| formula | symmetry | method | result |
|---|---|---|---|
| Pr8BiV4O20(AsO4)3 | No. 121 | r²SCAN | density 5.24 g/cm3; decomposition energy ΔE_d (compound minus competing phases) 27 meV/atom |
| KCdP (potassium cadmium phosphide) | No. 194 | r²SCAN | density 3.64 g/cm3; decomposition energy ΔE_d (compound minus competing phases) -91 meV/atom; crystal binding energy relative to isolated atoms 2.25 eV per atom |
| Ca3Au intermetallic | No. 62 | r²SCAN | density 4.00 g/cm3; decomposition energy ΔE_d (compound minus competing phases) 1 meV/atom; crystal binding energy relative to isolated atoms 2.92 eV per atom; total DOS at the Fermi energy 0.87 per eV per atom |
| Zr2Sn intermetallic | No. 194 | PBEsol | density 7.79 g/cm3; decomposition energy ΔE_d (compound minus competing phases) 16 meV/atom; total DOS at the Fermi energy 0.32 per eV per atom |
| orthorhombic NiGe | Pnma | r²SCAN | density 8.20 g/cm3; decomposition energy ΔE_d (compound minus competing phases) -38 meV/atom; crystal binding energy relative to isolated atoms 4.53 eV per atom; total DOS at the Fermi energy 0.29 per eV per atom |
| ordered RuGe0.5Si0.5 | No. 225 | r²SCAN | density 9.67 g/cm3; decomposition energy ΔE_d (compound minus competing phases) 59 meV/atom; crystal binding energy relative to isolated atoms 5.69 eV per atom; total DOS at the Fermi energy 0.15 per eV per atom |
| Fe2Ni3 intermetallic | No. 12 | r²SCAN | density 8.65 g/cm3; decomposition energy ΔE_d (compound minus competing phases) 41 meV/atom; crystal binding energy relative to isolated atoms 4.72 eV per atom; total DOS at the Fermi energy 0.66 per eV per atom |
| La2BeGeO6 | No. 225 | r²SCAN | density 7.09 g/cm3; decomposition energy ΔE_d (compound minus competing phases) 153 meV/atom; crystal binding energy relative to isolated atoms 6.21 eV per atom |